Relaxed structures from a DFT study of interstitial N next to interstitial N in AlN (P63mc)

They can include metastable forms, forms that only their symmetry keeps from distorting, and reference structures, such as a clean host or a free molecule. Many lattices were held, and may come from another functional. Learned potentials proposed many of the starting structures, and made any amorphous part.

A supercell with the defect (36 Al and 38 N atoms, charge +1, net moment 1 μB), relaxed in r2SCAN:
74
Lattice="-7.7678 -2.6908 -4.9789 7.7678 2.6908 -4.9789 4.6607 -8.0725 4.9789" pbc="T T T"
N -1.571 -0.913 -8.042
N 1.521 -0.902 -8.04
Al -0.018 -1.83 -7.465
Al -3.179 -1.639 -7.414
N 1.665 -4.498 -5.571
N 4.678 -4.486 -5.59
N -0.032 -1.833 -5.569
N 3.088 -1.788 -5.566
N 4.648 0.878 -5.56
N -3.206 -1.643 -5.542
Al 1.594 -6.298 -4.989
Al 4.643 -6.27 -4.973
Al 3.165 -3.574 -4.969
Al -1.58 -0.892 -4.974
Al 1.515 -0.895 -4.988
Al 4.626 -0.887 -4.987
Al 6.18 1.785 -4.966
Al 0.158 -3.587 -4.949
Al -3.471 -3.356 -4.875
N 6.353 -3.859 -3.194
N 7.967 -0.892 -3.159
N 7.778 -6.382 -3.085
N -4.578 -6.254 -3.102
N -1.532 -6.263 -3.086
N 1.576 -6.28 -3.1
N 4.651 -6.275 -3.078
N -3.113 -3.594 -3.074
N 0.012 -3.596 -3.068
N 3.132 -3.562 -3.078
N -1.587 -0.898 -3.081
N 1.459 -0.882 -3.097
N 4.363 -0.702 -3.058
Al 6.852 -2.216 -2.657
Al -3.072 -7.174 -2.501
Al 3.12 -7.174 -2.486
Al 6.189 -7.188 -2.482
Al 0.017 -7.146 -2.51
Al 7.865 -4.654 -2.478
Al -4.684 -4.488 -2.478
Al -1.553 -4.486 -2.488
Al 1.589 -4.501 -2.5
Al 4.704 -4.468 -2.505
Al -3.098 -1.814 -2.463
Al -0.052 -1.789 -2.494
Al 2.945 -1.797 -2.456
Al 9.484 -1.787 -2.488
N 5.23 -1.552 -2.347
N 5.531 -1.316 -1.044
N 6.681 -2.066 -0.755
N -1.584 -9.85 -0.586
N 3.118 -7.173 -0.59
N 6.198 -7.179 -0.589
N 0.023 -7.135 -0.639
N 7.84 -4.565 -0.595
N 1.593 -4.488 -0.618
N 4.694 -4.454 -0.606
N 10.891 -4.506 -0.596
N -0.063 -1.795 -0.602
N 2.947 -1.762 -0.567
N -1.565 -4.481 -0.538
Al -1.534 -6.318 -0.065
Al 0.048 -3.576 -0.057
Al -0.08 -8.881 0.011
Al 1.57 -6.272 -0.016
Al 4.655 -6.268 -0.011
Al 7.761 -6.322 0.011
Al 6.292 -3.724 0.023
Al 3.127 -3.559 -0.014
Al 1.432 -0.874 0.024
N 1.554 -6.278 1.906
N 4.647 -6.263 1.885
N 7.708 -6.232 1.889
Al 3.123 -7.183 2.489
Al 6.182 -7.166 2.489

A supercell with the defect (36 Al and 38 N atoms, charge +1, net moment 1 μB), relaxed in HSE06:
74
Lattice="-7.7678 -2.6908 -4.9789 7.7678 2.6908 -4.9789 4.6607 -8.0725 4.9789" pbc="T T T"
N -1.572 -0.916 -8.042
N 1.521 -0.902 -8.04
Al -0.017 -1.832 -7.466
Al -3.182 -1.641 -7.415
N 1.665 -4.498 -5.57
N 4.678 -4.486 -5.589
N -0.034 -1.833 -5.57
N 3.087 -1.788 -5.564
N 4.647 0.876 -5.558
N -3.208 -1.644 -5.542
Al 1.594 -6.298 -4.99
Al 4.642 -6.269 -4.973
Al 0.156 -3.588 -4.951
Al 3.165 -3.574 -4.968
Al -1.582 -0.892 -4.974
Al 1.512 -0.894 -4.99
Al 4.625 -0.888 -4.981
Al 6.179 1.785 -4.966
Al -3.473 -3.358 -4.878
N 6.353 -3.858 -3.193
N 7.979 -0.892 -3.162
N 7.778 -6.383 -3.085
N -4.574 -6.253 -3.102
N -1.531 -6.263 -3.086
N 1.576 -6.282 -3.1
N 4.65 -6.275 -3.078
N -3.113 -3.595 -3.076
N 0.013 -3.597 -3.067
N 3.134 -3.56 -3.076
N -1.589 -0.898 -3.081
N 1.455 -0.88 -3.099
N 4.365 -0.714 -3.046
Al 6.866 -2.217 -2.658
Al -3.069 -7.174 -2.501
Al 3.12 -7.176 -2.486
Al 6.189 -7.188 -2.483
Al 0.018 -7.147 -2.511
Al 7.865 -4.656 -2.477
Al -4.683 -4.487 -2.477
Al -1.552 -4.486 -2.487
Al 1.591 -4.502 -2.501
Al 4.704 -4.468 -2.504
Al -3.099 -1.816 -2.463
Al -0.055 -1.789 -2.495
Al 2.934 -1.796 -2.456
Al 9.491 -1.785 -2.487
N 5.257 -1.524 -2.346
N 5.526 -1.323 -1.049
N 6.672 -2.059 -0.755
N -1.585 -9.85 -0.586
N 3.117 -7.174 -0.59
N 6.197 -7.179 -0.59
N 0.023 -7.135 -0.639
N 7.84 -4.565 -0.595
N 1.595 -4.49 -0.62
N 4.694 -4.454 -0.605
N 10.89 -4.507 -0.597
N -0.065 -1.795 -0.603
N 2.943 -1.764 -0.567
N -1.565 -4.48 -0.535
Al -1.534 -6.317 -0.065
Al 0.051 -3.576 -0.059
Al -0.08 -8.881 0.011
Al 1.569 -6.272 -0.015
Al 4.654 -6.267 -0.011
Al 7.76 -6.322 0.011
Al 6.292 -3.72 0.021
Al 3.127 -3.56 -0.015
Al 1.43 -0.874 0.025
N 1.551 -6.277 1.907
N 4.645 -6.262 1.886
N 7.707 -6.233 1.889
Al 3.121 -7.183 2.488
Al 6.18 -7.164 2.489

A supercell with the defect (36 Al and 38 N atoms, charge +1, net moment 1 μB), relaxed in PBEsol:
74
Lattice="-7.7678 -2.6908 -4.9789 7.7678 2.6908 -4.9789 4.6607 -8.0725 4.9789" pbc="T T T"
N -1.57 -0.912 -8.04
N 1.52 -0.902 -8.038
Al -0.02 -1.83 -7.464
Al -3.177 -1.641 -7.412
N 1.664 -4.498 -5.57
N 4.675 -4.486 -5.592
N -0.034 -1.831 -5.567
N 3.086 -1.786 -5.564
N 4.649 0.876 -5.556
N -3.206 -1.639 -5.54
Al 1.593 -6.297 -4.991
Al 4.64 -6.267 -4.972
Al 3.165 -3.572 -4.969
Al -1.58 -0.891 -4.974
Al 1.513 -0.893 -4.99
Al 4.628 -0.89 -4.982
Al 6.179 1.788 -4.965
Al 0.156 -3.586 -4.948
Al -3.469 -3.354 -4.872
N 6.353 -3.878 -3.202
N 7.97 -0.886 -3.161
N 7.78 -6.393 -3.085
N -4.575 -6.25 -3.104
N -1.531 -6.263 -3.083
N 1.576 -6.28 -3.102
N 4.648 -6.272 -3.076
N -3.109 -3.598 -3.069
N 0.012 -3.596 -3.064
N 3.131 -3.561 -3.078
N -1.589 -0.896 -3.081
N 1.457 -0.879 -3.098
N 4.375 -0.711 -3.055
Al 6.864 -2.23 -2.67
Al -3.071 -7.174 -2.503
Al 3.119 -7.173 -2.485
Al 6.186 -7.187 -2.483
Al 0.02 -7.148 -2.514
Al 7.868 -4.663 -2.475
Al -4.685 -4.485 -2.477
Al -1.55 -4.487 -2.483
Al 1.59 -4.501 -2.502
Al 4.702 -4.462 -2.505
Al -3.095 -1.818 -2.46
Al -0.054 -1.787 -2.494
Al 2.941 -1.797 -2.456
Al 9.486 -1.782 -2.487
N 5.228 -1.565 -2.346
N 5.54 -1.309 -1.05
N 6.678 -2.063 -0.759
N -1.585 -9.848 -0.585
N 3.117 -7.172 -0.588
N 6.196 -7.177 -0.59
N 0.026 -7.133 -0.642
N 7.84 -4.565 -0.593
N 1.596 -4.488 -0.619
N 4.693 -4.451 -0.605
N 10.89 -4.506 -0.598
N -0.065 -1.792 -0.603
N 2.947 -1.76 -0.568
N -1.562 -4.482 -0.534
Al -1.534 -6.32 -0.072
Al 0.05 -3.574 -0.06
Al -0.083 -8.878 0.013
Al 1.569 -6.27 -0.015
Al 4.653 -6.264 -0.013
Al 7.759 -6.326 0.012
Al 6.291 -3.722 0.024
Al 3.128 -3.556 -0.016
Al 1.43 -0.871 0.026
N 1.547 -6.274 1.907
N 4.645 -6.262 1.884
N 7.707 -6.236 1.89
Al 3.12 -7.18 2.487
Al 6.181 -7.165 2.49

A supercell with the defect (36 Al and 38 N atoms, charge +1, net moment 1 μB), relaxed in RPBE:
74
Lattice="-7.7678 -2.6908 -4.9789 7.7678 2.6908 -4.9789 4.6607 -8.0725 4.9789" pbc="T T T"
N -1.57 -0.912 -8.04
N 1.519 -0.901 -8.037
Al -0.021 -1.829 -7.463
Al -3.178 -1.639 -7.413
N 1.667 -4.497 -5.57
N 4.676 -4.486 -5.592
N -0.034 -1.831 -5.567
N 3.086 -1.787 -5.565
N 4.649 0.876 -5.557
N -3.206 -1.638 -5.54
Al 1.593 -6.297 -4.992
Al 4.641 -6.267 -4.972
Al 3.166 -3.572 -4.969
Al -1.58 -0.89 -4.974
Al 1.513 -0.893 -4.99
Al 4.629 -0.89 -4.986
Al 6.178 1.787 -4.965
Al 0.16 -3.585 -4.946
Al -3.473 -3.352 -4.87
N 6.352 -3.878 -3.201
N 7.969 -0.884 -3.161
N 7.78 -6.393 -3.085
N -4.575 -6.25 -3.104
N -1.532 -6.262 -3.083
N 1.576 -6.28 -3.102
N 4.648 -6.273 -3.076
N -3.107 -3.599 -3.069
N 0.012 -3.596 -3.064
N 3.131 -3.561 -3.078
N -1.589 -0.896 -3.081
N 1.456 -0.88 -3.098
N 4.369 -0.705 -3.063
Al 6.865 -2.229 -2.668
Al -3.071 -7.174 -2.502
Al 3.119 -7.173 -2.485
Al 6.186 -7.187 -2.483
Al 0.02 -7.147 -2.515
Al 7.869 -4.664 -2.475
Al -4.685 -4.485 -2.478
Al -1.55 -4.488 -2.483
Al 1.59 -4.501 -2.502
Al 4.701 -4.464 -2.505
Al -3.095 -1.818 -2.46
Al -0.054 -1.788 -2.494
Al 2.942 -1.797 -2.457
Al 9.486 -1.782 -2.487
N 5.223 -1.571 -2.348
N 5.542 -1.305 -1.046
N 6.686 -2.068 -0.754
N -1.585 -9.848 -0.586
N 3.117 -7.172 -0.589
N 6.196 -7.178 -0.589
N 0.027 -7.133 -0.643
N 7.842 -4.567 -0.593
N 1.596 -4.488 -0.619
N 4.692 -4.451 -0.605
N 10.891 -4.506 -0.597
N -0.066 -1.793 -0.603
N 2.946 -1.761 -0.566
N -1.563 -4.482 -0.534
Al -1.534 -6.319 -0.072
Al 0.05 -3.575 -0.061
Al -0.084 -8.877 0.013
Al 1.57 -6.27 -0.015
Al 4.653 -6.264 -0.013
Al 7.76 -6.327 0.012
Al 6.291 -3.726 0.026
Al 3.128 -3.557 -0.016
Al 1.429 -0.871 0.026
N 1.547 -6.274 1.907
N 4.645 -6.262 1.884
N 7.706 -6.234 1.89
Al 3.121 -7.18 2.487
Al 6.18 -7.165 2.489
